Calculated properties

Task: estimate the PBE0-D3(BJ)//ωB97X-D3(BJ) result for the gas-phase dissociative electron attachment e⁻ + nPrCOOH → CH3CH2CH2CO⁻ + OH (parent molecule: butyric acid) (remark: not checked against measurements).
Answer: 0 K thermochemical limit for the reaction 4.33 eV

Task: estimate the r2SCAN meta-GGA result for substitutional Bi on the Rh site at the (111) intrinsic stacking fault in rhodium metal (Fm-3m) (remark: not checked against measurements).
Answer: ΔE_seg (site adjacent to the fault plane, nearest position, negative = segregation favored) -0.107 eV

Q: What does r2SCAN meta-GGA give for As substituting for Si at the coincidence interface of C54 TiSi2(001) with Ti-terminated TiN(111) (substituting for Si 1.2 Å from the interface plane, one solute atom per 1.38 nm², matched at 7:19 surface cells, rotated by 4.2°, TiN strained by -3.1% and -3.6%, with a the shortest axis and c the longest) (remark: not checked against measurements; an idealized interface, with no sites tried inside the TiN; may not be fully relaxed; the host has moments that may be an artifact; the interface was relaxed in a higher electronic state)?
A: The ΔE_seg from a substitutional site in bulk TiSi2 (negative = attractive) is -0.19 eV.

Q: What does r2SCAN+rVV10 give for substitutional As on the S site in freestanding 2H-MoS2 monolayer (remark: not checked against measurements)?
A: The E_f^0 referenced to solid arsenic and α-sulfur is 2.25 eV.

Task: estimate the r2SCAN+rVV10 result for the band of the antisymmetric N-C stretch of CH3 bonded to N (mixed with the skeletal bend at Si bonded to two C and two N; rock of CH3 bonded to N; one mode per cell) at the reacting site after the step N-H* + SiMe3(NMe2) → N-SiMe2(NMe2)* + CH4 on β-Si3N4(0001) with surface densities of 6.0 nm⁻² for NH2 and 6.0 nm⁻² for NH (simulation cell of 1.5 nm²) (remark: the product may have lower forms).
Answer: mean length of the bonds involved in the stretch 1.453 Å, Cartesian harmonic force constant k coupling the two atoms along their bond 20.5 eV/Å² and share of the assigned vibration in the band 57 %

Q: What does r2SCAN meta-GGA give for Si migration by the interstitial mechanism in monoclinic HfO2 (P21/c) (path: the lowest for long-range travel within one plane, charge +4) (remark: not checked against measurements)?
A: The migration barrier at a hydrostatic volumetric strain of -1.5% is 2.263 eV, the migration barrier at a hydrostatic volumetric strain of +1.5% is 2.446 eV, the activation energy for migration under -2% biaxial strain in the (001) plane is 2.522 eV, the activation energy for migration under +2% biaxial strain in the (001) plane is 2.159 eV, the migration energy at -1% strain under uniaxial stress along [100] is 2.219 eV and the migration energy at +1% strain under uniaxial stress along [100] is 2.503 eV.

Q: What does HSE06 ΔSCF on r2SCAN+rVV10 geometries give for an Al atom (in C2H6Al; bonded to 2 C, and to Cl of the surface) of reacted AlMe3 (split into C2H6AlCl (with Cl from the slab, with no bond to the surface) and CH3 (on Si)) on Si(100)-(2×1):Cl with Cl–Si–Si–Cl dimers (at a coverage of 0.85/nm²) (remark: not checked against measurements; other products may be lower)?
A: The Al 2p3/2 binding energy shift relative to Al bonded to 3 C in gas-phase trimethylaluminum is 0.03 eV.

Q: What does ωB97X-D3(BJ) give for gaseous MoCl(OH) (name: chloro(hydroxo)molybdenum)?
A: The energy of zero-point vibrations is 0.376 eV.

Q: What does a collision-limit estimate on ωB97M-V//PBE0-D3(BJ) give for the gas-phase reaction ZrCl2 → ZrCl + Cl (remark: not checked against measurements; a ground state's spin is unsure; spin-orbit coupling is treated only roughly)?
A: The upper bound on log10(k∞/s⁻¹) at 200 °C is -41.8, the upper bound on log10(k∞/s⁻¹) at 300 °C is -31.7 and the upper bound on log10(k∞/s⁻¹) at 400 °C is -24.7.

Q: What does r2SCAN meta-GGA give for Ti on Al's site in wurtzite AlN (P63mc) (neutral, 1 unpaired electron)?
A: The distance between Ti and its nearest N neighbour is 1.96 Å, the spring constant for stretching between titanium and the closest nitrogen atom is 11.0 eV/Å², the 2nd to 3rd shortest Ti–N interatomic distance is 2.00 Å, the bond-stretching force constant between titanium and each of its 2nd to 3rd closest nitrogen atoms is 7.7 eV/Å², the Ti–N distance (4th nearest N atom) is 2.07 Å and the bond-stretching force constant k between Ti and its 4th closest N atom is 7.0 eV/Å².

Task: estimate the r2SCAN+rVV10 result for a tetragonal BaTiO3(001) film (space group P4mm) between two short-circuited RuO2-terminated SrRuO3(001) electrodes (17 cation planes thick, ending in BaO, cubic perovskite SrRuO3 strained to fit the film, abrupt single-domain model, with Sr in place of all the outermost cations at its top interface, polarized toward the top interface) (remark: not checked against measurements).
Answer: film-center-to-bulk ratio of out-of-plane polarization 63 %

Task: estimate the DFT (PBEsol) result for the band of the bend of OH bonded to two Zn (the highest in wavenumber of 3 such; one mode per cell) on amorphous InGaZnO4 surface with 6.9 OH groups per nm² (simulation cell of 1.2 nm²) (remark: such values missed their lab check in r2SCAN+rVV10; one small patch, and a learned potential made the glass).
Answer: harmonic vibrational wavenumber ν̃ 763 1/cm

Task: estimate the r2SCAN + SOC result for β-copper(II) selenide (relaxed using the r2SCAN functional, a the shortest axis and c the longest).
Answer: average Fermi velocity 5.14 ×10⁵ m/s

Q: What does r2SCAN+rVV10 give for a surface Al atom (bonded to 6 Ni and 3 Al, and to O of the adsorbate; 0.1 Å above the adsorbate-free surface's top heavy atom) beside reacted W(CO)6 (split into C5O5W (on Al and Ni) and CO (on Ni)) on clean NiAl(110) (at a coverage of 1.08/nm²) (remark: other products may be lower)?
A: The minimum Al–Ni bond length is 2.41 Å, the distance from Al to its farthest bonded Ni neighbor is 2.62 Å, the smallest bonded Al–Al distance is 2.78 Å, the maximum bond distance r_max(Al–Al) is 2.98 Å and the d(Al–O_ads) is 1.97 Å.

Q: What does rev-vdW-DF2//r2SCAN+rVV10 give for the reaction SiH2(g) → SiH2* (addition to dangling bonds; the Si atom bridges the two sites) at two neighbouring atoms of a step's edge (bare Si and bare Si) on otherwise H-passivated 4H-SiC(000-1) surface with bilayer-high steps (surface supercell of 2.62 nm²) (remark: r2SCAN+rVV10 missed its lab check on barriers; a spin crossing wasn't calculated; a structure isn't fully relaxed; its electronic state is in doubt; the saddle may be that of another motion)?
A: The ΔE‡ measured from the infinitely separated reactants is -2.50 eV.

Q: What does a collision-limit estimate on PBE0-D3(BJ) give for the gas-phase reaction AuMe(thf) → AuMe + THF (thf: tetrahydrofuran) (remark: not checked against measurements)?
A: The upper bound on log10(k∞/s⁻¹) at 200 °C is 8.7, the upper bound on log10(k∞/s⁻¹) at 300 °C is 10.3 and the upper bound on log10(k∞/s⁻¹) at 400 °C is 11.3.